Computed values

- Cd₂SSe (space group I4̄2d, #122): SCAN (remark: doubtful: it includes the strain energy of another functional's geometry) energy relative to the P-4m2 structure -3.09 meV/atom
- InAlSb2 (space group R3m): PBEsol energy relative to the P-4m2 structure 5.41 meV/atom
- chalcopyrite GaAlN₂: PBEsol energy relative to the P-4m2 structure -1.52 meV/atom
- chalcopyrite silver aluminum selenide: MACE-MPA-0 (machine-learned potential) energy relative to the P-4m2 structure -34.79 meV/atom